Simulation summary

an interstitial N2 molecule in amorphous InGaZnO4 (cooled at 3 K/ps), mean over sites beside voids | DFT (r2SCAN) (remark: a learned potential made the glass; not checked against measurements; a lower hop is often missed; one hop doesn't show how mobile it is) | lowest single-hop migration barrier of N2 in charge state 0 1.69 eV